Calculated properties

PBEsol on r²SCAN geometries gives Y on Si's site in WSi2 (space group I4/mmm) (remark: not checked against measurements; may not be converged with the cell's size) a dissolution energy of Y with elemental bulk Y and Si as reference states of 3.54 eV.

HISS predicts that oxygen vacancy in amorphous indium–tin oxide (In:Sn atomic ratio 5:1) (remark: a learned potential made the glass; not checked against measurements; some of its traps are shallow in r2SCAN, and may ionise in a larger cell; leaves out sites that trap nothing; at some sites another trap is over 1 eV lower) has a site-to-site standard deviation of the +2/0 thermodynamic transition level of 0.50 eV, a site-to-site standard deviation of the +2/0 thermodynamic transition level, allowing any energy-lowering hop in each charge state of 0.42 eV and a SD over sites of the +2/0 charge transition level, without a site change between charge states of 0.56 eV.

r²SCAN with semicore states predicts that an O atom (bonded to 1 Ga and 3 Zn at 1.89 to 2.25 Å) in amorphous gallium zinc oxide with an atomic Ga:Zn ratio of 1:5 (pristine, quenched model 3) (remark: such values missed their lab check; a learned potential made the glass; the sign means little, as η is near 1) has a ¹⁷O quadrupole coupling C_Q (eQV_zz/h) of -2.81 MHz.

r²SCAN predicts that an interstitial F atom in C1 N1 Ti2 (space group #141) (most stable site, F takes a site of N and pushes that atom out, F next to 6 Ti and 2 C and 1 N, one N atom moved from its own site to a site of C, host C displaced off the lattice sites, F taken from HF with release of H2) (remark: not checked against measurements; the lowest interstitial has a host atom off its site, which may take a high barrier to reach; in the undisturbed crystal it would dissolve less, bind to vacancies much more strongly and perhaps move faster) has a solution energy E_sol excluding zero-point energy of 3.90 eV and an E_sol (with ZPE) of 3.84 eV.

LAK with a full core hole on r²SCAN geometries predicts that an O atom (neighbours Ga at 1.83 Å (which has 4 O), In at 2.10 Å (5 O), In at 2.26 Å (5 O)) in amorphous indium gallium oxide with an atomic In:Ga ratio of 1:2 (sample 4, generated by quenching, no defect introduced, smeared by 1 eV, energy axis anchored to the peak position measured for ZnO) (remark: such values missed their lab check; a learned potential made the glass) has an O K-edge XANES onset energy at σ = 0.25 Mb of 532.08 eV, a center of gravity of the O K-edge absorption from 528 to 548 eV of 537.95 eV, a location of the 1st of 3 maxima in the O K-edge absorption cross-section of 533.5 eV, an O K-edge XAS peak position (peak 2 of 3) of 535.6 eV and an energy of the 3rd of 3 absorption maxima at the oxygen K edge of 544.7 eV.

r²SCAN+rVV10 gives the ligand transfer F* + HfCl4 → Cl* + HfFCl3, which hands Cl to a top Zn atom (originally bonded to 4 F and 1 O) on fluorinated w-ZnO(101̄0) (11.9 F/nm²) (1.34 nm² surface cell) (remark: the saddle may be that of another motion; the surface is metastable, as it has a lower form) a r(Cl-Zn) at the TS, bond formed of 2.31 Å, a r(Hf-F) at the TS, bond formed of 2.18 Å, a r(Hf-Cl) at the TS, bond broken of 3.33 Å, a F-Zn distance at the transition state, a bond that the reaction breaks, shorter of two of 2.04 Å, a r‡(F-Zn), longer of two cleaved bonds of 2.10 Å and a lower-bound estimate of the imaginary harmonic frequency at the transition state of 39 cm-1.

PBEsol + harmonic transition-state theory on rescaled r²SCAN geometries and vibrations predicts that S hopping between interstitial positions in Al3 Ru2 (space group #139) (easiest diffusion direction, lying in (001)) (remark: not checked against measurements; most of the impurity would be trapped at vacancies, so a measured diffusivity would be lower) has a log10 diffusivity (m²/s, T = 100 °C) of -36.5, a log10 diffusivity (m²/s, T = 400 °C) of -23.1, a log10 diffusivity (m²/s, T = 800 °C) of -16.9, an effective activation energy of diffusivity, −kB d(ln D)/d(1/T), at 400 °C of 2.23 eV and a log10 of the diffusion pre-exponential factor D0 (m²/s) at 400 °C of -6.4.

rev-vdW-DF2 predicts that a bilayer of GaSe-type Ga2SeTe (Se-Ga-Ga-Te from the bottom) in AbbA BccB stacking (registry given bottom first, anions in caps) (remark: not checked against measurements) has a ΔV (top vacuum − bottom vacuum) of 631.4 mV, an interlayer shear mode (SM) frequency for rigid layers of 13.6 cm-1 and an out-of-plane rigid-layer mode frequency of 23.0 cm-1.

BEEF-vdW on rev-vdW-DF2 geometries gives an ordered monolayer of the carboxylic acid C19H38O2 (R-COOH → RCOO* + H*, R = octadecyl, H* on a surface anion) on uncovered (110) surface of GeO₂ with the rutile structure (remark: not checked against measurements; sensitive to the slab's thickness; a small difference, which magnifies errors) a reaction energy ΔEr per molecule inserted into the monolayer (from 2.80 to 3.74 molecules/nm², negative if downhill) of -3.1 eV and a reaction energy ΔEr per molecule inserted into the monolayer (from 3.74 to 4.20 molecules/nm², negative if downhill) of 1.1 eV.

LAK on r²SCAN geometries gives an O atom (bonded to 2 In and 2 Zn; 2.88 Å from the defect) at interstitial H (charge -1; as H on metal; nearest metals Zn at 1.7 Å, Zn at 1.8 Å, In at 2.9 Å, Zn at 3.0 Å and Zn at 3.2 Å) in amorphous indium zinc oxide with an atomic In:Zn ratio of 1:2 (remark: such values missed their lab check; a learned potential made the glass; usually not the lowest form at this charge) a ¹⁷O quadrupole coupling C_Q (eQV_zz/h) of 2.47 MHz.

r²SCAN predicts that the Cu_Ru + H_i defect complex in Ru (ruthenium) (space group #194) (96-atom host supercell) (remark: not checked against measurements) has a binding energy Eb in the most energetically favorable arrangement identified (positive values indicate attraction) of 0.063 eV.

GGA-PBEsol gives a random distribution of Sn on the Si sublattice of TiSi₂ (titanium disilicide) (space group #70) (9% of Si sites, equivalent to 6.2 per 100 total lattice sites) a Fermi-level DOS per atom of 0.39 states/(eV atom).

B2GP-PLYP-D3(BJ)//ωB97X-D3(BJ) gives gaseous Mn(OH)(hfac)⁻ (quintet, anion of: (hexafluoroacetylacetonato)(hydroxo)manganese) a septet electronic energy relative to the quintet of 0.15 eV.

r²SCAN+rVV10 gives a free-standing (101) film of 6 cation layers cut from tetragonal (P42/nmc) ZrO2 (indexed on a 3.6 × 3.6 × 5.2 Å cell, with 2 H2O taken up on each face, doped with 2 Al for Zr and 1 O vacancy per 45 Å² cell, dopants in the middle layers) (remark: not checked against measurements; the doped film is only metastable; sensitive to the arrangement of H; the k-mesh can miss a band edge) an ionisation potential referenced to the higher of the two faces' vacuum levels of 6.97 eV, an ionization energy (IE) on the side with the lower vacuum energy of 6.37 eV, an electron affinity χ on the side with the higher vacuum level of 3.16 eV, a lower-vacuum-level-side electron affinity of 2.56 eV and a theoretical energy band gap (counting any surface states) of 3.81 eV.

rev-vdW-DF2 gives the band of the torsion of OH bonded to Si (one mode per cell) at the reacting site after the step O-H* + SiMe3(OMe) → O-SiMe2(OMe)* + CH4 on α-cristobalite SiO2(101) with 4.9 single silanols per nm² (1.6 nm² cell) (remark: not checked against measurements; the product may have lower forms; less sure, as it couples to atoms that were held) an IR intensity per cell with the field normal to the surface of 4.2 km/mol.

LAK on r²SCAN geometries gives an O atom (bonded to 3 In and 1 Zn at 2.03 to 2.37 Å) in a-InGaZnO (In:Ga:Zn = 10:1:1) (pristine, quenched model 5) (remark: such values missed their lab check; a learned potential made the glass) a ¹⁷O quadrupole coupling C_Q (eQV_zz/h) of 2.26 MHz.

scalar-relativistic PBE0 gives an isolated pair of neutral Lu and Re atoms (lowest electronic state found, classical scattering by the repulsive part of the potential, by centre-of-mass energy) (remark: not checked against measurements) a momentum transfer cross-section σmt at a collision energy of 100 eV of 4.94 Å², a momentum transfer cross-section σmt at a collision energy of 300 eV of 3.39 Å², a momentum transfer cross-section σmt at a collision energy of 1000 eV of 2.08 Å² and a momentum transfer cross-section σmt at a collision energy of 3000 eV of 1.25 Å².

PBEsol on r²SCAN+rVV10 geometries predicts that a wurtzite-type Zn₀.₆₇Mg₀.₃₃O(0001) capacitor with Ti-terminated TiC(111) electrodes at zero bias (monodomain film with 8 cation planes, chemically ordered with the minority cation in zigzag chains, lattice mismatch taken up by straining the rocksalt TiC) (remark: not checked against measurements; the electrode is strained by up to 6.1%; an interface reacted; carriers spilled into the film in r2SCAN+rVV10, so barriers and fields reflect a pinned band edge, not the interface) has a through-thickness electric field in the film (positive along P, negative against it) of 5.5 MV/cm.

RPBE//rev-vdW-DF2 predicts that N₂ on Ir(111) with 1.9 hfac nm⁻² preadsorbed (1.61 nm² cell, hfac: hexafluoroacetylacetonate) (remark: the same calculation in rev-vdW-DF2 missed its lab check on clean surfaces; the clean surface's cell may differ in width) has a change in adsorption energy relative to the clean surface (positive = weaker binding) of 0.37 eV.

r²SCAN molecular dynamics predicts that one impact of a neutral 25 eV Ar atom on clean monoclinic HfO₂(1̄11) surface (angle of incidence 55° (normal = 0°), 1.80 Å from Hf 1.2 Å below the top and 1.58 Å from O 0.4 Å below the top, 0 K, depth below the topmost host atom, negative for positions above it) (remark: one trajectory, not a mean) has an instantaneous penetration depth of the projectile at 36.8 fs of -0.74 Å, an instantaneous penetration depth of the projectile at 43.3 fs of -0.55 Å, an instantaneous penetration depth of the projectile at 63.8 fs of -0.54 Å, an instantaneous penetration depth of the projectile at 89.1 fs of -1.31 Å, an instantaneous penetration depth of the projectile at 112.7 fs of -2.19 Å and an instantaneous penetration depth of the projectile at 147 fs of -3.46 Å.

GGA-PBEsol gives Nb/Pd(111) (single adatom, B step, triangular microfacet) (remark: the same calculation in r2SCAN+rVV10 missed its lab check on metal adatoms; the adatom is metastable, as it's lower once it enters or rearranges the surface; the program warned about an electronic state) an Ead at the lower side of the step edge (isolated-atom reference, negative = stable) of -8.427 eV.

LAK on r²SCAN geometries predicts that an O atom (bonded to 1 In and 2 Zn; to 2 In and 2 Zn without the defect; 3.11 Å from the defect) at an O vacancy with two H 3.6 and 3.9 Å away (charge +2; as one H on metal and a hydroxyl; the missing O was bonded to 1 In and 3 Zn; the metals nearest to the vacant site are Zn at 1.7 Å, Zn at 2.2 Å, Zn at 2.2 Å, In at 2.5 Å and Zn at 3.0 Å) in amorphous In-Ga-Zn oxide (In:Ga:Zn = 2:1:3) (remark: such values missed their lab check; a learned potential made the glass) has a ¹⁷O quadrupole coupling C_Q (eQV_zz/h) of -3.46 MHz.

r²SCAN on HSE06 geometries predicts that the complex formed by an O self-interstitial and a substitutional Hf impurity at the Zr site in baddeleyite (zirconia) (charge +1, spin 1/2, about C1 symmetry, nucleus: Hf with 8 O at 2.04 to 2.81 Å, part of the defect, 2.81 Å from the atom with the most spin) (remark: this charge is never the stable one; the isotropic part lacks core polarization) has an isotropic hyperfine coupling constant of ¹⁷⁷Hf of 5.81 MHz and a ¹⁷⁷Hf anisotropic hyperfine parameter b (A∥ = a + 2b) of 2.19 MHz.

rev-vdW-DF2 with spin-orbit coupling gives parallel-stacked bilayer WSi₂N₄ (AbBcBbA BcCaCcB) (under +2% biaxial strain, stacking listed bottom to top, anions in uppercase) (remark: not checked against measurements) a site-averaged interlayer electrostatic potential difference φ_upper − φ_lower of 171.4 mV.

HSE06 + transition-state theory with a kT/h prefactor gives a normal Al–O bond near the Al₂O₃/Ge interface on the (001) face (0.9 Å into the amorphous Al2O3 from interface 1, the upper (001) face of Ge against Al2O3, total charge 0, reaction: Al-O + HF → Al-F + H-O) (remark: one path at one site in one model; a route with other bond changes is lower; not checked against measurements) a decadic logarithm of the forward rate constant in 1/s, corrected for zero-point energy, at 125 °C of 0.5 and a decadic logarithm of the forward rate constant in 1/s, corrected for zero-point energy, at 400 °C of 5.8.

r²SCAN gives an excess carbon atom in a-Ti₄₂C₁₇N₄₁ (in one cell, at the most stable site, with nearby atoms N 1.33, C 1.45, Ti 2.11, Ti 2.38, Ti 2.60, Ti 2.67 Å away) (remark: a most stable site has a host atom moved to another place, and a lower one may have been missed; a learned potential made the glass) a Bader charge on C of 0.02 e, an estimated carbon partial volume v_C of 2.1 Å^3 and a maximum host-atom displacement (N atom) of 1.66 Å.

optB88-vdW//rev-vdW-DF2 predicts that the reaction Ni(iPr-dad)2* → Ni(CH3CH(CH3)NCHCHNC(CH3)CH3)(iPr-dad)* + H* on Ni/Si-terminated NiSi(111) precovered with 0.6 iPr-dad per nm² (1.54 nm² cell, iPr-dad: 1,4-diisopropyl-1,4-diazabutadiene) (remark: the same calculation in rev-vdW-DF2 missed its lab check on clean surfaces' barriers; the layer rearranges into a higher form than its reference, and a lower one may exist) has an ETS − EIS, with the adsorbed reactant as initial state of 0.86 eV.

PBEsol ΔSCF on r²SCAN+rVV10 geometries gives a surface Si atom (bonded to 2 Si and Ge, and to In of the adsorbate; level with the adsorbate-free surface's top heavy atom) beside the adsorbed product of the step Si-H* + InMe3 → Si-InMe2* + CH4 on Si₀.₅Ge₀.₅(100)(2×1) surface with one hydrogen atom bonded to each end of every dimer (surface coverage 0.82 nm⁻²) (remark: its lab check passed, but had no case like this; one random arrangement of the alloy; the product may have lower forms) a Si 2p3/2 binding energy (referenced to the vacuum level of the adsorbate-free surface, calibrated to one measured line) of 103.90 eV and a Si 2p3/2 CLS relative to the substrate component of -0.19 eV.

ωB97X-D3(BJ) predicts that the gas-phase formation of PtClF₅ and BCl₂F from PtF₆ and BCl₃ via ligand exchange has a Pt–F bond distance (reacting bond, first reactant) of 1.82 Å, a Mayer bond order in reactant 1 of the Pt–F bond involved in the reaction of 0.93, a Hirshfeld partial charge on the Pt atom of the first reactant of 1.05 e, a length of the reacting B–Cl bond in the second reactant of 1.74 Å, a Mayer bond index for the B-Cl bond that reacts in the second reactant of 1.33 and a Hirshfeld charge on B in the second reactant of 0.16 e.

HSE06 on r²SCAN geometries gives a Ga atom (bonded to 5 O; 3.15 Å from the defect) at an O vacancy holding one H (charge -1; as H on metal; the missing O was bonded to 3 Ga; nearest metals Ga at 1.9 Å, Ga at 2.0 Å, Ga at 2.2 Å, Ga at 3.0 Å and Ga at 3.2 Å) in amorphous Ga2O3 (remark: such values missed their lab check; a learned potential made the glass; metals trap two of the electrons) a ⁷¹Ga QCC (C_Q) of 16.2 MHz.

binary-encounter-Bethe (BEB) theory on G0W0 levels//ωB97X-D3(BJ) gives gaseous AsHPh (name: hydrido(phenyl)arsenic) (remark: not checked against measurements) an electron energy E_max at peak ionization cross section of 66 eV.

HSE06 on r²SCAN geometries predicts that an O atom (bonded to 1 In and 3 Zn; 3.41 Å from the defect) at interstitial H (charge +1; as a hydroxyl; nearest metals Zn at 2.4 Å, Zn at 2.4 Å, Zn at 2.5 Å, In at 2.8 Å and Ga at 2.8 Å) in a-InGaZnO (In:Ga:Zn = 1:3:6) (remark: such values missed their lab check; a learned potential made the glass; includes a lasting rearrangement of the glass) has a ¹⁷O quadrupole coupling C_Q (eQV_zz/h) of -3.64 MHz.